First-principles data

Calculations on an O atom (neighbours Zn at 1.93 Å (which has 4 O), Zn at 1.96 Å (2 O), Zn at 1.97 Å (5 O), In at 2.12 Å (5 O); 3.06 Å from the defect) at an O vacancy (charge 0; the missing O was bonded to 1 In and 3 Zn; nearest metals Zn at 1.4 Å, Zn at 1.8 Å, Zn at 1.9 Å, In at 2.3 Å and Zn at 3.0 Å) in amorphous ternary oxide containing indium and zinc in a mole ratio of 1 to 1 (1 eV broadening applied, energy calibrant: measured ZnO peak) with LAK with a full core hole on r2SCAN geometries (remark: not checked against measurements; a learned potential made the glass) yield a peak cross-section of the O K-edge absorption (1st of 3 peaks) of 0.81 Mb, a peak cross-section of the O K-edge absorption (2nd of 3 peaks) of 0.97 Mb and a peak cross-section of the O K-edge absorption (3rd of 3 peaks) of 0.39 Mb.
Calculations on an O atom (neighbours Zn at 1.82 Å (which has 3 O), Ga at 1.88 Å (4 O), Zn at 1.90 Å (4 O); 2.99 Å from the defect) at an O vacancy (charge 0; the missing O was bonded to 2 Ga and 1 Zn; nearest metals Ga at 1.6 Å, Ga at 1.7 Å, Zn at 2.6 Å, Ga at 3.3 Å and Zn at 3.5 Å) in underdense amorphous InGaZnO₄ of density 5.24 g/cm³ (1 eV broadening applied, energy calibrant: measured ZnO peak) with r2SCAN with half a core hole (remark: not checked against measurements; a learned potential made the glass) yield a peak cross-section of the O K-edge absorption (1st of 4 peaks) of 0.44 Mb, a peak cross-section of the O K-edge absorption (2nd of 4 peaks) of 0.91 Mb, a peak cross-section of the O K-edge absorption (3rd of 4 peaks) of 1.17 Mb and a peak cross-section of the O K-edge absorption (4th of 4 peaks) of 0.53 Mb.
With r2SCAN with a full core hole, we obtain for an O atom (neighbours In at 2.06 Å (which has 5 O), In at 2.06 Å (5 O), In at 2.11 Å (5 O)) in amorphous In-Ga-Zn oxide (In:Ga:Zn = 1:2:1) (defect-free, quenched sample 1, 1 eV broadening, energy scale calibrated to ZnO's measured peak) (remark: not checked against measurements; a learned potential made the glass) a peak cross-section of the O K-edge absorption (1st of 4 peaks) of 1.27 Mb, a peak cross-section of the O K-edge absorption (2nd of 4 peaks) of 0.60 Mb, a peak cross-section of the O K-edge absorption (3rd of 4 peaks) of 0.61 Mb and a peak cross-section of the O K-edge absorption (4th of 4 peaks) of 0.58 Mb.
Calculations on an O atom (neighbours Zn at 1.98 Å (which has 4 O), In at 2.06 Å (5 O), In at 2.09 Å (6 O)) in In-Ga-Zn oxide (amorphous, 2:1:1 metal atomic ratio) (pristine, quenched model 2, 1 eV broadening, energies calibrated against the measured ZnO peak) with r2SCAN with a full core hole (remark: not checked against measurements; a learned potential made the glass) yield a peak cross-section of the O K-edge absorption (1st of 3 peaks) of 0.87 Mb, a peak cross-section of the O K-edge absorption (2nd of 3 peaks) of 0.78 Mb and a peak cross-section of the O K-edge absorption (3rd of 3 peaks) of 0.37 Mb.
Calculations on an O atom (neighbours Ga at 1.81 Å (which has 4 O), Ga at 1.84 Å (5 O), Ga at 1.90 Å (5 O)) in glassy Ga₂O₃ (pristine, quenched model 1, 1 eV broadening, energies calibrated against the measured ZnO peak) with LAK with a full core hole on r2SCAN geometries (remark: not checked against measurements; a learned potential made the glass) yield a peak cross-section of the O K-edge absorption (1st of 2 peaks) of 1.37 Mb and a peak cross-section of the O K-edge absorption (2nd of 2 peaks) of 0.67 Mb.
Calculations on an O atom (neighbours Zn at 1.94 Å (which has 4 O), Zn at 1.94 Å (4 O), Zn at 2.00 Å (4 O), In at 2.25 Å (5 O)) in In-Ga-Zn oxide (amorphous, 1:1:2 metal atomic ratio) (pristine, quenched model 1, 1 eV broadening, energies calibrated against the measured ZnO peak) with r2SCAN with a full core hole (remark: not checked against measurements; a learned potential made the glass) yield a peak cross-section of the O K-edge absorption (1st of 3 peaks) of 0.96 Mb, a peak cross-section of the O K-edge absorption (2nd of 3 peaks) of 0.88 Mb and a peak cross-section of the O K-edge absorption (3rd of 3 peaks) of 0.43 Mb.
Calculations on an O atom (of a hydroxyl; neighbours Zn at 2.25 Å (which has 5 O), In at 2.33 Å (6 O), In at 2.48 Å (5 O); H at 0.969 Å; 0.97 Å from the defect) at interstitial H (charge +1; as a hydroxyl; nearest metals Zn at 2.6 Å, In at 2.8 Å, Zn at 2.8 Å, In at 2.9 Å and Ga at 3.0 Å) in In-Ga-Zn oxide (amorphous, 5:1:3 metal atomic ratio) (1 eV broadening applied, energy calibrant: measured ZnO peak) with r2SCAN with half a core hole (remark: not checked against measurements; a learned potential made the glass; includes a lasting rearrangement of the glass) yield a peak cross-section of the O K-edge absorption (1st of 3 peaks) of 0.98 Mb, a peak cross-section of the O K-edge absorption (2nd of 3 peaks) of 0.99 Mb and a peak cross-section of the O K-edge absorption (3rd of 3 peaks) of 0.53 Mb.
With LAK with a full core hole on r2SCAN geometries, we obtain for an O atom (neighbours Zn at 2.05 Å (which has 4 O), In at 2.07 Å (6 O), In at 2.12 Å (6 O)) in In-Ga-Zn oxide (amorphous, 4:1:1 metal atomic ratio) (pristine, quenched model 4, 1 eV broadening, energies calibrated against the measured ZnO peak) (remark: not checked against measurements; a learned potential made the glass) a peak cross-section of the O K-edge absorption (1st of 3 peaks) of 1.42 Mb, a peak cross-section of the O K-edge absorption (2nd of 3 peaks) of 0.52 Mb and a peak cross-section of the O K-edge absorption (3rd of 3 peaks) of 0.48 Mb.